Simulation summary

HSE06 predicts that Mg(AsF6)2 (P-1) has a calculated energy band gap of 7.74 eV.